When the gas-phase ion-pair formation e⁻ + Mo(NtBu)Me2 → MoMe2⁻ + NtBu⁺ (rearranged) + e⁻ is calculated with B2GP-PLYP-D3(BJ)//ωB97X-D3(BJ) (remark: not checked against measurements; a ground state's spin is unsure), the thermochemical threshold energy at 0 K is 10.33 eV.